Computed values

formula	space group	system	functional	remark	result
Ti4AsSiN2	P-6m2, #187	in the Ti4AuSiN2 lattice	PBEsol+DMFT	-	largest long-lived d-shell local moment in the paramagnetic state 0.093 Bohr magnetons; max. instantaneous d moment 1.561 Bohr magnetons; mass enhancement m*/m 1.166
AlGaPt2Sr	I-4m2, #119	-	DFT-PBEsol	without LO-TO splitting	maximum zone-center phonon frequency (no LO-TO splitting) 279 cm⁻¹
Cu2Sr2SSeF2	P4mm, #99	-	DFT-r2SCAN	-	volume per atom 17.5 Å³/atom
C54-TiSi2	-	-3.6% (001) biaxial strain, out-of-plane dimension fixed	DFT-r2SCAN	without LO-TO splitting	maximum zone-center phonon frequency (no LO-TO splitting) 467 cm⁻¹
ordered ReS0.75Se1.25	P3m1, #156	in the W4S3Se5 lattice	rVV10	without LO-TO splitting	maximum zone-center phonon frequency (no LO-TO splitting) 346 cm⁻¹
ZnNi7	Fm-3m, #225	-	OFR2	-	volume per atom 10.6 Å³/atom
AlB2PAs2	Imm2, #44	uniaxial [010] strain of +2%	GW (G0W0 from PBE)	-	calculated band-gap energy 1.25 eV
B19 PtNb	-	-	DFT-HSE06	-	density of states within about 0.2 eV of the Fermi energy 0.566 states/eV per atom; Fermi velocity averaged over the Fermi surface 6.160 10⁵ m/s
Li2MgCdP2	P-4m2	-	LAK	-	calculated band-gap energy 2.28 eV
SrBaS2O6	R-3, #148	-	DFT-PBEsol	doubtful: two programs disagree under PBEsol	conduction-band effective mass 1.64 m0
Sn2Ba4SeS7	P1, #1	-	DFT-PBEsol	doubtful	orientationally averaged effective hole mass (harmonic average) 0.555 m0
V3Mn2Pd	P4/mmm	-	DFT-HSE06	-	density of states within about 0.4 eV of the Fermi energy 0.466 states/eV per atom
AgInSnTe3Se	P1	-	DFT-HSE06	-	min. optical phonon freq. at Γ (imag. as negative) 40.85 cm⁻¹
MoTiV2S8	Pmm2, #25	-	vdW-DF2	-	formation energy -1.03 eV/atom
ordered Hf0.5Zr0.5O2	Pc, #7	(001)-plane biaxial strain: -0.5%	DFT-r2SCAN	without LO-TO splitting	maximum zone-center phonon frequency (no LO-TO splitting) 740 cm⁻¹
In3CdBa	I4mm, #107	-	DFT-PBEsol	-	incompressibility 42 GPa